DFT results

At the HSE level, Ni3Al (Fm-3m) (remark: without LO-TO splitting) shows a top optical phonon of 322 cm-1.

At the r²SCAN level, SrAg2PbS4 (I-42m) (remark: without LO-TO splitting) shows a top optical phonon of 303 cm-1.

According to r²SCAN, AgZn2Ga (R3m) (remark: without LO-TO splitting) has a top optical phonon of 205 cm-1.

At the PET-OMat-S (machine-learned potential) level, FePtCo (Imm2, no. 44) (remark: without LO-TO splitting) shows a top optical phonon of 243 cm-1.

At the GGA-PBEsol level, Bi6In3CaSr2 (C2/m, no. 12) (+4.5% shear strain between [001] and [010]) (remark: without LO-TO splitting) shows a top optical phonon of 155 cm-1.

At the r²SCAN level, Al2Ga2N3P (Cmm2, no. 35) (remark: without LO-TO splitting) shows a top optical phonon of 612 cm-1.

According to SevenNet-0 (machine-learned potential), Ti2ZnSi (P4/mmm) (remark: without LO-TO splitting) has a top optical phonon of 434 cm-1.

According to GGA-PBEsol, GaAlNP (P1, no. 1) (+2.25% uniaxial strain along [100], other dimensions held) (remark: without LO-TO splitting) has a top optical phonon of 648 cm-1.

At the vdW-DF3-opt2 level, Ag2LiRbTe2 (P-3m1, no. 164) (remark: without LO-TO splitting) shows a top optical phonon of 217 cm-1.

According to GGA-PBEsol, GaIr2Ta (I4/mmm, no. 139) (remark: without LO-TO splitting) has a top optical phonon of 206 cm-1.

At the r²SCAN level, AgBaSeF (P4/nmm, no. 129) (+3% uniaxial strain along [100], other dimensions held) (remark: without LO-TO splitting) shows a top optical phonon of 257 cm-1.

At the r²SCAN level, GaTiN2 (R3m, no. 160) (remark: without LO-TO splitting) shows a top optical phonon of 690 cm-1.

According to PET-MAD-S 1.6 (machine-learned potential), Zn4Pb2S5Se (R3m, no. 160) (remark: without LO-TO splitting) has a top optical phonon of 324 cm-1.

According to r²SCAN, Pt3Hf5 (P-4m2, no. 115) (+1% uniaxial strain along [001]) (remark: without LO-TO splitting) has a top optical phonon of 232 cm-1.

At the HSE level, RuNb5 (P4/mmm, no. 123) (+1.6% uniaxial strain along [100]) (remark: without LO-TO splitting) shows a top optical phonon of 254 cm-1.

According to PBE0, NbLa2KO6 (C2/m, no. 12) (remark: without LO-TO splitting) has a top optical phonon of 813 cm-1.